Computed values

## SiFI(ads) → SiI(ads) + F(ads) on Si-terminated tetragonal MoSi₂(112)
harmonic transition-state theory on optB88-vdW//rev-vdW-DF2 results
remark: the same calculation in rev-vdW-DF2 missed its lab check on barriers; the surface itself rearranges; no saddle was found on the path
base-10 logarithm of the forward reaction rate constant in s⁻¹ at 200 °C: 5.1
base-10 logarithm of the forward reaction rate constant in s⁻¹ at 300 °C: 6.6
base-10 logarithm of the forward reaction rate constant in s⁻¹ at 400 °C: 7.7
log10 of the reverse rate coefficient in s⁻¹ per surface site at 300 °C, for unit coverages of the reacting species: 4.4

## SiOH* → OH* + Si* on Mo(321)
harmonic transition-state theory on RPBE//rev-vdW-DF2 results
base-10 logarithm of the forward reaction rate constant in s⁻¹ at 200 °C: 10.8
base-10 logarithm of the forward reaction rate constant in s⁻¹ at 300 °C: 11.1
base-10 logarithm of the forward reaction rate constant in s⁻¹ at 400 °C: 11.4
log10 of the reverse rate coefficient in s⁻¹ per surface site at 300 °C, for unit coverages of the reacting species: 2.4

## reaction HCOOH* + O* → HCOO* + OH* on the Ru(10-15) surface
harmonic transition-state theory on r2SCAN+rVV10//rev-vdW-DF2 results
remark: the same calculation in rev-vdW-DF2 missed its lab check on barriers; the barrier may be too low, as DFT didn't follow the whole path
log10 k_fwd (s⁻¹ per site, unit coverages) at 200 °C: 8.9
log10 k_fwd (s⁻¹ per site, unit coverages) at 300 °C: 9.6
log10 k_fwd (s⁻¹ per site, unit coverages) at 400 °C: 10.1
log10 of the reverse rate coefficient in s⁻¹ per surface site at 300 °C, for unit coverages of the reacting species: 1.4

## reaction Rh(Me-amd)(CO)* → Rh(CO)* + Me-amd* on Rh(111), Me-amd: N,N'-dimethylacetamidinate
harmonic transition-state theory on optB88-vdW//rev-vdW-DF2 results
remark: the same calculation in rev-vdW-DF2 missed its lab check on barriers
base-10 logarithm of the forward reaction rate constant in s⁻¹ at 200 °C: 7.1
base-10 logarithm of the forward reaction rate constant in s⁻¹ at 300 °C: 8.2
base-10 logarithm of the forward reaction rate constant in s⁻¹ at 400 °C: 9.0
log10 of the reverse rate coefficient in s⁻¹ per surface site at 300 °C, for unit coverages of the reacting species: 11.9

## dissociation of adsorbed AlHBr into AlH* and Br* on Al-terminated Al₃Ta(110)
harmonic transition-state theory on RPBE//rev-vdW-DF2 results
base-10 logarithm of the forward reaction rate constant in s⁻¹ at 200 °C: 6.6
base-10 logarithm of the forward reaction rate constant in s⁻¹ at 300 °C: 7.7
base-10 logarithm of the forward reaction rate constant in s⁻¹ at 400 °C: 8.4
log10 of the reverse rate coefficient in s⁻¹ per surface site at 300 °C, for unit coverages of the reacting species: 10.8

## the reaction CO* → C* + O* on Ni-terminated δ-Ni2Si(100) (axes b < a < c)
harmonic transition-state theory on r2SCAN+rVV10//rev-vdW-DF2 results
remark: the same calculation in rev-vdW-DF2 missed its lab check on barriers; the surface itself rearranges; a much lower path may exist
base-10 logarithm of the forward reaction rate constant in s⁻¹ at 200 °C: -12.7
base-10 logarithm of the forward reaction rate constant in s⁻¹ at 300 °C: -8.5
base-10 logarithm of the forward reaction rate constant in s⁻¹ at 400 °C: -5.5
log10 of the reverse rate coefficient in s⁻¹ per surface site at 300 °C, for unit coverages of the reacting species: 2.4
log10 of the reactive sticking probability at 300 °C: -6.9

## the reaction Ir(acac)(CO)2* → Ir(CH3C(O)CC(CH3)O)(CO)2* + H* on Ir(111), acac: acetylacetonate
harmonic transition-state theory on optB88-vdW//rev-vdW-DF2 results
remark: the same calculation in rev-vdW-DF2 missed its lab check on barriers
base-10 logarithm of the forward reaction rate constant in s⁻¹ at 200 °C: 0.9
base-10 logarithm of the forward reaction rate constant in s⁻¹ at 300 °C: 2.8
base-10 logarithm of the forward reaction rate constant in s⁻¹ at 400 °C: 4.2
log10 of the reverse rate coefficient in s⁻¹ per surface site at 300 °C, for unit coverages of the reacting species: 2.4
log10 of the reactive sticking probability at 300 °C: 0.0